{"formula": "Ti6CoCuRh4", "sg": "I4/mmm", "xc": "DFT-PBEsol", "remark": "doubtful: the cell and its end members may not have kept one structure", "mixing enthalpy with respect to P4/mmm Ti₃CoRh₂ and P4/mmm Ti₃CuRh₂ [meV/atom]": 7.223}